Simulation summary

compound  symmetry  method  remark  energy of mixing from CuI and AgI in the F-43m structure [meV/atom]
CuAgI₂  P4̄m2, tetragonal  GFN1-xTB (tight binding)  doubtful: the cell and its end members may not have kept one structure  -8.269